## CsNa3Th2F12 [P3]
hybrid DFT (HSE06) results
bulk modulus calculated with the HSE06 hybrid functional: 25 GPa
elastic shear modulus μ at the HSE06 level: 12 GPa
Young's modulus E from the HSE06 hybrid functional: 31 GPa